First-principles data

[r2SCAN+rVV10] clean W(110), inhibitor layer of pinacolborane (bound by HBpin → BC6H12O2* + ½ H2), 1.48 nm² cell (remark: this method missed its lab check on layers' densities and losses; this form may be reached only by further steps): saturation coverage (until sites run out or further molecules gain over 1.9 eV less than the first) = 2.7 molecules per nm²